Computed values

| Compound | Symmetry | Method | Remark | Mean atomic volume [Å³/atom] |
|---|---|---|---|---|
| MgHg₂MnTe₄ | P4̄m2 | PET-OMat-S (machine-learned potential) | not the ground state | 35 |